{"formula": "cubic N1 Zr1", "sg": "Fm-3m, no. 225", "case": "V_N–P complex, relative to the defect-free crystal, P adjacent to 6 Zr, PH3 as P source and H2 as by-product, pure N as reservoir for the removed N", "xc": "RPBE on rescaled r2SCAN geometries", "remark": "not checked against measurements", "energy of solution ΔE_sol (ZPE not included) [eV]": 2.84, "impurity solution energy after r2SCAN zero-point correction [eV]": 2.70}
{"formula": "orthorhombic C1 Mo2", "sg": "Pbcn, no. 60", "case": "V_C–S complex, S neighboring 6 Mo, incl. C vacancy formation, μ_S from S2(g), μ_C from pure C", "xc": "PBEsol on rescaled r2SCAN geometries", "remark": "not checked against measurements", "energy of solution ΔE_sol (ZPE not included) [eV]": 1.02, "impurity solution energy after r2SCAN zero-point correction [eV]": 1.08}
{"formula": "cubic Mo3 Si1", "sg": "Pm-3n, no. 223", "case": "Cd at the Mo position, rich limits from the elemental reference phases or the onset of spontaneous vacancy formation, neglecting secondary compound phases", "xc": "r²SCAN", "remark": "not checked against measurements", "defect formation energy of dissolved Cd, Mo-rich chemical potentials, bulk Cd reference [eV]": 3.43, "defect formation energy of dissolved Cd, Si-rich chemical potentials, bulk Cd reference [eV]": 2.99}
{"formula": "amorphous BN (sp²-bonded) containing one interstitial Sb atom", "case": "net charge +1, Fermi energy at midgap, cell average over ground-state sites", "xc": "HSE06 on r2SCAN geometries", "remark": "not checked against measurements; the glass is a bond-switching model; the guest binds to a flaw of the glass in some cells; the glass settled further in some cells", "solution energy (atomic Sb reference) [eV]": -0.98}